{"formula": "Sn₃Si₂Ge₂C₃", "sg": "Cm", "xc": "HSE06", "remark": "doubtful", "Sn₃Si₄C₃–Sn₃Ge₄C₃ mixing energy (Cm endmembers as reference) [meV/atom]": 17.76}